Calculated properties

At the PBE level, AlBN2 (11-20) in No. 160 (7.2 Å slab) shows a surface energy σ of 1.23 J m⁻².
At the vdW-DF-cx level, the (11-20) surface of Be3ZnS2Te2 in R3m (7.7 Å film) (remark: doubtful: it includes the strain energy of another functional's geometry) shows a surface energy σ of 0.61 J m⁻².
According to PBEsol, MnP-type platinum silicide (0 0 1) (8.9 Å slab) has a surface energy σ of 1.74 J m⁻².
According to PET-OMat-S (machine-learned potential), brookite titania (0 1 0) (4.6 Å slab) has a surface energy σ of 0.59 J m⁻². When TiO2 (brookite, Pbca) is measured, the mean surface energy is 1 J/m² (calorimetry).
According to PBEsol, HfSiC2 (11-20) in No. 160 (9.8 Å slab) has a surface energy σ of 1.54 J m⁻².
According to LAK, aluminum arsenide (1 1 0) (10.1 Å slab) (remark: doubtful: it includes the strain energy of another functional's geometry) has a surface energy σ of 0.90 J m⁻².
According to r²SCAN, the (110) surface of Li3In in Fm-3m (4.7 Å film) (remark: doubtful: it includes the strain energy of another functional's geometry) has a surface energy σ of 0.58 J m⁻².
According to PBE, CsRbTiF6 (11-20) in No. 156 (6.0 Å slab) (remark: doubtful: it includes the strain energy of another functional's geometry) has a surface energy σ of 0.25 J m⁻².
At the PET-OMAD-S (machine-learned potential) level, Au2CuSn3 (10-10) in No. 164 (11.1 Å slab) shows a surface energy σ of 0.72 J m⁻².
At the PBE level, ordered Sn0.5Ge0.5O2 (1 0 0) in No. 113 (7.0 Å slab) shows a surface energy σ of 0.86 J m⁻².
According to PBEsol, PtCu2 (0 0 1) in No. 139 (19.6 Å slab) has a surface energy σ of 1.87 J m⁻².
According to PET-OMAD-S (machine-learned potential), Al3PAs2 (11-20) in No. 156 (9.9 Å slab) has a surface energy σ of 0.85 J m⁻².
At the EAM (force field) level, ordered W0.5Mo0.5 (1 1 0) in No. 67 (9.0 Å slab) shows a surface energy σ of 2.77 J m⁻².
According to PBEsol, the (010) surface of Ta2O5 in Pmmn (19.5 Å film) has a surface energy σ of 0.77 J m⁻².
According to LDA, rock salt cesium chloride (0 0 1) (13.8 Å slab) (remark: doubtful: it includes the strain energy of another functional's geometry) has a surface energy σ of 0.18 J m⁻².
According to PBE, B1 lithium chloride (0 0 1) (15.4 Å slab) has a surface energy σ of 0.12 J m⁻².
According to PW91, InGa5P3As3 (10-10) in No. 157 (12.0 Å slab) (remark: doubtful: it includes the strain energy of another functional's geometry) has a surface energy σ of 0.50 J m⁻².
At the MACE-MPA-0+D3(BJ) (machine-learned potential) level, indium(III) antimonide (1 1 0) (18.2 Å slab) shows a surface energy σ of 0.59 J m⁻².
According to LDA, rhombohedral bismuth (0001) in No. 166 (19.2 Å slab) has a surface energy σ of 0.37 J m⁻². In the lab, Bi (phase not stated) shows a mean surface energy of 0.501 J/m² (509 to 518 K).
At the rev-vdW-DF2 level, ordered Ga0.5Al0.5N (11-20) in No. 156 (9.4 Å slab) (remark: doubtful: it includes the strain energy of another functional's geometry) shows a surface energy σ of 2.24 J m⁻².
At the PBEsol level, Ga2NP (11-20) in No. 156 (7.1 Å slab) (remark: doubtful: it includes the strain energy of another functional's geometry) shows a surface energy σ of 0.43 J m⁻².
According to PBEsol, FeB-type titanium monosilicide (0 1 0) (5.4 Å slab) has a surface energy σ of 2.18 J m⁻².
At the MS2 level, alpha-germanium monotelluride (11-20) (6.3 Å slab) (remark: doubtful: it includes the strain energy of another functional's geometry) shows a surface energy σ of 0.42 J m⁻².
At the PET-MAD-S 1.6 (machine-learned potential) level, orthorhombic dimolybdenum carbide (0 1 0) (12.1 Å slab) shows a surface energy σ of 3.11 J m⁻².
According to revPBE, ordered NbAs0.5P0.5 (0 1 0) in No. 44 (5.1 Å slab) (remark: doubtful: it includes the strain energy of another functional's geometry) has a surface energy σ of 2.31 J m⁻².
At the PBE level, the (100) surface of WMoSi4 in Cmmm (6.8 Å film) shows a surface energy σ of 2.20 J m⁻².
According to r²SCAN, magnesium chromate (1 1 0) in No. 141 (9.4 Å slab) (remark: doubtful) has a surface energy σ of 0.69 J m⁻².
At the PET-MAD-S 1.6 (machine-learned potential) level, the (100) surface of stannite Cu2CdGeSe4 in I-42m (11.5 Å film) shows a surface energy σ of 0.70 J m⁻².
At the EAM (force field) level, Ti2TaW3 (11-20) in No. 156 (4.5 Å slab) shows a surface energy σ of 1.94 J m⁻².
At the SevenNet-0 (machine-learned potential) level, ordered Ta0.5Nb0.5C (11-20) in No. 187 (7.6 Å slab) shows a surface energy σ of 2.35 J m⁻².
At the PBE level, the (110) surface of CoPtAuCu in Pmm2 (4.4 Å film) shows a surface energy σ of 1.28 J m⁻².
According to PBEsol, the (010) surface of marcasite FeTe2 in Pnnm (12.3 Å film) has a surface energy σ of 1.07 J m⁻².